Crystal & Case & Method & Remark & Result \\
\hline
free-standing (111) slab of cubic (Fm-3m) ZrO$_{2}$ with 5 cation layers & double-sided H$_{2}$O adsorption, 2 per side per 45 Å² cell & r2SCAN+rVV10 & not checked against measurements; the film left that phase as it relaxed, and what it became depends on the search; sensitive to the arrangement of H; the k-mesh can miss a band edge & VBM depth below the mean vacuum level of the two faces 6.90 eV; E$_{vac}$ − E$_{CBM}$ averaged over both faces 2.20 eV \\
freestanding (111)-oriented HfO$_{2}$ thin film 3 cation layers thick, cut from the ferroelectric orthorhombic Pca2_1 phase & P ∥ c, 4 × (O → 2 F) per face, 45 Å² cell & r2SCAN+rVV10 & the same calculation in HSE06 missed its lab check; it may have no barrier to the lower form; only metastable; the k-mesh can miss a band edge & bulk-referenced IP on the positive side of the polarization 9.37 eV; bulk-based ionization potential (IP) of the negative polar face 10.01 eV \\
freestanding (111)-oriented Hf$_{0.5}$Zr$_{0.5}$O$_{2}$ thin film 10 cation layers thick, cut from the ferroelectric orthorhombic Pca2_1 phase & polarization along the c axis, alternating Hf/Zr layers, OH⁻ added to the positive side and H⁺ to the negative side, 1 of each per 45 Å² surface cell & r2SCAN+rVV10 & not checked against measurements; sensitive to the arrangement of H; the k-mesh can miss a band edge & ionisation potential at the positive polar surface 6.57 eV; ionization energy (IE) at the face with negative polarization charge 5.63 eV; E$_{vac}$ − E$_{CBM}$ at the positive polar face 2.83 eV; electron affinity E$_{vac}$ − E$_{C}$ on the side with negative bound polarization charge 1.89 eV; theoretical energy gap (counting any surface states) 3.74 eV \\